First-principles data

Within DFT-PBE, Zr-site Hf in Zr2CN (R-3m) (7.14% Hf doping) is found to have a density of states within about 0.4 eV of the Fermi energy of 0.253 states/eV per atom. N-site C (next to 2 Ta and 4 W) in TaW2MoN4 (Amm2) (12.5% C doping) was studied in DFT-PBEsol, where its density of states within about 0.4 eV of the Fermi energy equals 0.398 states/eV per atom. Within DFT-PBEsol, Si-site Ge (12-fold site) in C49 TiSi2 (25% Ge doping) is found to have a density of states within about 0.4 eV of the Fermi energy of 0.295 states/eV per atom. Within DFT-PBEsol, a neutral W-on-Nb antisite in NbWC2 (P-6m2) (32-atom cell) is found to have a density of states within about 0.4 eV of the Fermi energy of 0.366 states/eV per atom. A neutral Si vacancy in Ni2Si (Fm-3m) (supercell of 24 atoms) was studied in RPBE, where its density of states within about 0.4 eV of the Fermi energy equals 0.441 states/eV per atom. Within DFT-PBE, a neutral native Hf interstitial in ε-Hf3N2 (supercell of 35 atoms) is found to have a density of states within about 0.4 eV of the Fermi energy of 0.361 states/eV per atom. Within DFT-r2SCAN, Sr2Pd3Pt (R-3m) is found to have a density of states within about 0.4 eV of the Fermi energy of 0.435 states/eV per atom and a mixing energy relative to SrPt2 and SrPd2 in the Fd-3m structure of -8.360 meV atom⁻¹. Within DFT-PBE, PtSn4 (Ccce) (remark: doubtful) is found to have a density of states within about 0.4 eV of the Fermi energy of 0.401 states/eV per atom. Ga-site Si (next to 3 As and 1 Sb) in ordered GaAs0.5Sb0.5 (R3m) (25% Si doping) was studied in TPSS (remark: doubtful), where its density of states within about 0.4 eV of the Fermi energy equals 0.156 states/eV per atom. Within optB88-vdW, a neutral N interstitial in epsilon-HfH2 (supercell of 24 atoms) is found to have a density of states within about 0.4 eV of the Fermi energy of 0.262 states/eV per atom. Within SCAN, CoNi4Al3Si2 (Amm2) is found to have a density of states within about 0.4 eV of the Fermi energy of 0.334 states/eV per atom, a spin polarisation of the electronic states near the Fermi level of -9.81 % and a max. atomic spin moment ms of 0.850 μ_B. Within AM05, TiTaN2 (P-3m1) is found to have a density of states within about 0.4 eV of the Fermi energy of 0.542 states/eV per atom. Mo3ReS8 (Pmm2) was studied in PBE+D3(BJ), where its density of states within about 0.4 eV of the Fermi energy equals 0.242 states/eV per atom. Within DFT-r2SCAN, F-site O in InH2F (P4/mmm) (substituted fraction x = 1/8) is found to have a density of states within about 0.4 eV of the Fermi energy of 0.116 states/eV per atom. Cu-site Au in NiAs-type SnCu (25% Au doping) was studied in SCAN, where its density of states within about 0.4 eV of the Fermi energy equals 0.309 states/eV per atom. Pt-site Au (site 1 of 2) in ordered W0.5Mo0.5Pt (Pmm2) (25% Au doping) was studied in rev-vdW-DF2, where its density of states within about 0.4 eV of the Fermi energy equals 0.668 states/eV per atom. CrFeS2 (P-3m1) was studied in RPBE, where its density of states within about 0.4 eV of the Fermi energy equals 0.733 states/eV per atom and its max. atomic spin moment ms equals 3.010 μ_B. Within DFT-r2SCAN, ullmannite-type PdSbS is found to have a density of states within about 0.4 eV of the Fermi energy of 0.378 states/eV per atom. Within DFT-r2SCAN, Co-site Cu (site 4 of 4) in VCo4Ni3Si4 (Pm) (25% Cu doping) is found to have a density of states within about 0.4 eV of the Fermi energy of 0.536 states/eV per atom, a spin polarisation of the electronic states near the Fermi level of -17.63 %, a net spin magnetization integrated over the cell of 3.377 μ_B and a max. atomic spin moment ms of 1.064 μ_B. Within DFT (LDA), La4Bi3 (I-43d) is found to have a density of states within about 0.4 eV of the Fermi energy of 0.892 states/eV per atom. Within DFT-r2SCAN, Sn-site As in ordered Si0.5Ge0.375Sn0.125 (P3m1) (substituted fraction x = 1/4) is found to have a density of states within about 0.4 eV of the Fermi energy of 0.130 states/eV per atom. ordered SnS1.5Te0.5 (P3m1) was studied in DFT (LDA), where its density of states within about 0.4 eV of the Fermi energy equals 0.261 states/eV per atom. Within DFT-PBE, S-site P (next to 3 Cu and 1 Ga) in CuGaS2 (Cm) (biaxial ε∥ = -1% on (10-10), doping level 1/16) is found to have a density of states within about 0.4 eV of the Fermi energy of 0.191 states/eV per atom. N-site C in TiN (I4/mmm) (biaxial ε∥ = +0.75% on (001), doping level 1/16) was studied in DFT-PBEsol, where its density of states within about 0.4 eV of the Fermi energy equals 0.407 states/eV per atom.